* PtPdSi2 (P4/mmm): RPA@r2SCAN (remark: doubtful: it includes the strain energy of another functional's geometry) energy relative to the Fm-3m structure 14.16 meV/atom
* Cs2SnCl6 (I4/mmm, No. 139), initial space group P21/c: PET-MAD-S 1.6 (machine-learned potential) energy relative to the Fm-3m structure 0.02 meV/atom
* K2SnI6 (P2_1/c, No. 14): DFT (PBEsol) energy relative to the Fm-3m structure -32.04 meV/atom
* IrTi7 (P2/m, No. 10): LDA (VWN) (remark: doubtful: it includes the strain energy of another functional's geometry) energy relative to the Fm-3m structure -111.2 meV/atom
* Cu2Ge (P4/nmm): HSE06 hybrid DFT (remark: doubtful: it includes the strain energy of another functional's geometry) energy relative to the Fm-3m structure -96.25 meV/atom
* ScPb2TaO6 (I4/m, No. 87): MACE-MPA-0+D3(BJ) (machine-learned potential) energy relative to the Fm-3m structure -15.70 meV/atom
* VCu3 (Pmmn, No. 59): LDA (VWN) (remark: doubtful: it includes the strain energy of another functional's geometry) energy relative to the Fm-3m structure -10.98 meV/atom
* MnCu2Ga (F-43m, No. 216): MACE-MPA-0 (machine-learned potential) energy relative to the Fm-3m structure 21.20 meV/atom
* δ-K3AlF6, starting from the Immm structure: DFT-LDA energy relative to the Fm-3m structure 0.01 meV/atom
* FeCo7 (Pmmm): rMS-RPBEl (remark: doubtful: it includes the strain energy of another functional's geometry) energy relative to the Fm-3m structure 8.54 meV/atom
* PtNiAl2 (I-4m2, No. 119): SCAN (remark: doubtful: it includes the strain energy of another functional's geometry) energy relative to the Fm-3m structure 74.03 meV/atom
* MgLuCu2 (Amm2, No. 38): r2SCAN-L (remark: doubtful: it includes the strain energy of another functional's geometry) energy relative to the Fm-3m structure 25.17 meV/atom